First-principles data

DFT-r2SCAN gives the (310) facet of Ge2Zr3 (P4/mbm) a surface energy γ of 1.94 J/m².
DFT-r2SCAN gives the (013) surface of ZrMnFe (Amm2) a surface energy γ of 2.21 J/m².